Calculated properties

| crystal | space group | system | functional | remark | result |
|---|---|---|---|---|---|
| ordered Zr₀.₅Ti₀.₅N | P4/mmm | neutral Zr vacancy (VZr), under +1.5% of biaxial strain in the (001) plane, 32-atom cell | DFT (PBEsol) | - | density of states within about 0.4 eV of the Fermi energy 0.390 states/eV per atom |
| TiNb2TaC4 | P2/m | neutral Nb-on-Ti antisite, 32-atom cell | DFT (r2SCAN) | - | density of states within about 0.4 eV of the Fermi energy 0.327 states/eV per atom |
| Mo₂V₂SeTe₇ | P3m1 | neutral Mo vacancy (Vac(Mo)) (site 1 of 2), 36-atom cell | rVV10 | - | density of states within about 0.4 eV of the Fermi energy 0.629 states/eV per atom; spin polarization near EF -6.68 %; M_tot per cell 5.351 μB; maximum local spin moment 0.953 μB |
| hafnium silicon telluride | P4/nmm | Zr dopant on a Hf site (ZrHf), 12.5% Zr | PBE+D3(BJ) | - | density of states within about 0.4 eV of the Fermi energy 0.194 states/eV per atom |
| Ni₂PAsS₂ | P2₁ | - | revTPSS | - | density of states within about 0.4 eV of the Fermi energy 0.508 states/eV per atom |
| BaPb3 | R-3m | - | DFT (LDA) | - | density of states within about 0.4 eV of the Fermi energy 0.520 states/eV per atom |
| TiSnSe₄ | P3̄m1 | neutral Sn vacancy (VSn), 24-atom cell | DFT (LDA) | - | density of states within about 0.4 eV of the Fermi energy 0.602 states/eV per atom |
| Hf2CSn MAX phase | P63/mmc | neutral Sn vacancy, 32-atom cell | DFT (PBEsol) | doubtful | density of states within about 0.4 eV of the Fermi energy 0.421 states/eV per atom |
| WCrGe₂Si₂ | Amm2 | - | r²SCAN+rVV10 | - | density of states within about 0.4 eV of the Fermi energy 0.168 states/eV per atom |
| Zr₂TiN₃ | P3̄m1 | Hf dopant on a Zr site (HfZr), 1 in 8 | PBE+rVV10L | - | density of states within about 0.4 eV of the Fermi energy 0.345 states/eV per atom |
| Li₂NiIn | F4̄3m | - | DFT (r2SCAN) | - | density of states within about 0.4 eV of the Fermi energy 0.416 states/eV per atom |
| TiMoSi2 | Pmn21 | - | DFT (PBE) | - | density of states within about 0.4 eV of the Fermi energy 0.585 states/eV per atom |
| Au₂In₃Sb | R3m | Cd dopant on an In site (CdIn) (site 1 of 3), 1 in 12 | DFT (PBE) | doubtful | density of states within about 0.4 eV of the Fermi energy 0.324 states/eV per atom |
| MoAl5 | P-1 | neutral Al vacancy (next to 9 Al and 3 Mo), 36-atom cell | DFT (r2SCAN) | - | density of states within about 0.4 eV of the Fermi energy 0.194 states/eV per atom |
| NiCu₃ | Cmmm | neutral Cu vacancy (VCu) (next to 10 Cu and 2 Ni), 32-atom cell | PW91 | - | density of states within about 0.4 eV of the Fermi energy 0.571 states/eV per atom |
| SbNbS₄ | P6̄m2 | Ti dopant on a Nb site (TiNb), 1 in 4 | DFT (PBE) | - | density of states within about 0.4 eV of the Fermi energy 0.539 states/eV per atom; spin polarization near EF 0.66 %; M_tot per cell 1.565 μB; maximum local spin moment 0.467 μB |
| TiRu₂Al | P4/mmm | Ag dopant on a Ru site (AgRu), 25% Ag | DFT (PBEsol) | - | density of states within about 0.4 eV of the Fermi energy 0.374 states/eV per atom |
| NbWCN | Pmm2 | neutral C-on-N antisite, 32-atom cell | DFT (LDA) | - | density of states within about 0.4 eV of the Fermi energy 0.169 states/eV per atom |
| TiTaSi2 | Immm | Hf substituting for Ti, 1 in 8 | DFT (PBEsol) | - | density of states within about 0.4 eV of the Fermi energy 0.494 states/eV per atom |
| HfSnSe4 | P2/m | As substituting for Se (next to 2 Hf and 1 Sn), 1 in 16 | PBE+D3(BJ) | - | density of states within about 0.4 eV of the Fermi energy 0.199 states/eV per atom |
| BaPd₂P₂ | P4/mmm | La dopant on a Ba site (LaBa), 12.5% La | WC | - | density of states within about 0.4 eV of the Fermi energy 0.351 states/eV per atom |
| NaPd₃O₄ | Pm3̄n | neutral Pd vacancy (VPd), 32-atom cell | DFT (r2SCAN) | doubtful | density of states within about 0.4 eV of the Fermi energy 0.584 states/eV per atom |
| AgCuAs₂S₂ | Pmn2₁ | - | PBE+D3 | - | density of states within about 0.4 eV of the Fermi energy 0.096 states/eV per atom |
| HfTiTe2Se2 | - | sheet | AM05 | - | density of states within about 0.4 eV of the Fermi energy 0.313 states/eV per atom |